Q: What does r²SCAN, against HSE06's band edges give for H_i in monoclinic Cu2HgSnSe2S2 (No. 5)?
A: The E_f(H_i⁺, EF = E_VBM) is 0.85 eV.

Q: What does r²SCAN+rVV10 give for cubic Cs2LiSbCl6 (No. 225)?
A: The mass per unit volume is 3.57 g/cm^3, the decomposition energy (negative if stable) is -3 meV per atom and the cohesive energy (E_coh) is 3.25 eV/atom.

Task: estimate the r²SCAN result for tetragonal In2SeS2 (110) (No. 109).
Answer: surface energy per unit area 0.36 J m⁻²

Q: What does r²SCAN give for tetragonal MnPd4 (001) (No. 87)?
A: The workfunction is 4.74 eV.

Task: estimate the r²SCAN result for the (021) face of enstatite (MgSiO3).
Answer: ionisation energy 7.30 eV

Task: estimate the r²SCAN+U+rVV10 result for triclinic Ba3Ni6V2O8(AsO4)4 (No. 1).
Answer: maximum magnetic moment on an individual atom 1.70 μ_B, net magnetization 0.00 T and min(E_non-FM) − EFM -5 meV per magnetic atom

Q: What does HSE give for triclinic Gd7Ni8TiO16 (No. 2) (remark: the magnetic order is undecided)?
A: The maximum magnetic moment on an individual atom is 6.87 μ_B, the net magnetization is 1.01 T and the min(E_non-FM) − EFM is -4 meV per magnetic atom.

Q: What does r²SCAN+rVV10 give for Ni2Te4Br (R-3m)?
A: The layer exfoliation energy is 33.6 meV/Å^2 and the exfoliation energy without dispersion correction is 12.83 meV/Å^2.

Task: estimate the r²SCAN+rVV10 result for WZ InP.
Answer: net spin moment 0.00 Bohr magnetons per atom

Q: What does r²SCAN give for triclinic NaCa8SmTi10Si10O50 (No. 1)?
A: The E_f is -3.30 eV/atom.

Q: What does r²SCAN+D4 give for monoclinic YBiTe3 (No. 11)?
A: The modulus of elasticity in shear is 15 GPa and the Young's modulus E is 38 GPa.

Task: estimate the QSGW with the vertex result for trigonal InSiS3 (No. 162).
Answer: quasiparticle band gap from QSGW including vertex corrections 2.52 eV and lowest direct QP bandgap (QSGW incl. vertex correction) 3.37 eV

Task: estimate the RPBE result for the (0001) surface of ThRhAl (P-62m).
Answer: CO adsorption energy (RPBE) -1.91 eV

Q: What does r²SCAN give for trigonal Ti8Al4CN3 (01-12) (No. 164)?
A: The surface energy per unit area is 2.12 J m⁻².

Task: estimate the r²SCAN+rVV10 result for orthorhombic AgAsS (010) (No. 62).
Answer: workfunction 5.17 eV

Task: estimate the r²SCAN result for orthorhombic LaTi2N2 (No. 71).
Answer: calculated band-gap energy 0.00 eV

Q: What does r²SCAN give for tetragonal PuHgBi2 (No. 129)?
A: The mass per unit volume is 12.61 g/cm^3, the decomposition energy (negative if stable) is 31 meV per atom, the cohesive energy (E_coh) is 2.46 eV/atom and the Fermi-level density of states is 0.78 per eV per atom.

Task: estimate the the study of adsorption in HSE06 (starting from r²SCAN's structures) result for the (001) surface of HfPt2Ag (Pmmn).
Answer: ΔE_ads(CO) at the HSE06 level -0.904 eV

Task: estimate the r²SCAN result for triclinic Ga8RuTa7F48 (No. 1) (remark: the magnetic order is undecided).
Answer: net spin moment 0.05 Bohr magnetons per atom

Task: estimate the r²SCAN result for tau-Ni20AlB14 (110) (without spin polarization).
Answer: surface energy per unit area 2.30 J m⁻²

Q: What does r²SCAN give for sigma-phase Nb2Al?
A: The volume per atom is 17.1 Å3/atom.

Q: What does r²SCAN give for YRh4Ge6 (I-42m)?
A: The volume per atom is 17.5 Å3/atom.

Task: estimate the HSEsol result for tetragonal Cs7KPd4I24 (No. 121) (without spin polarization).
Answer: E_f -0.90 eV/atom

Task: estimate the r²SCAN result for hexagonal Ru2B3 (10-11) (No. 194).
Answer: surface energy per unit area 2.93 J m⁻²